Calculated properties

SevenNet-0 (machine-learned potential) gives wurtzite CdSe a lowest q = 0 optical phonon frequency ν_opt (minus sign if imaginary) of 35.38 cm-1.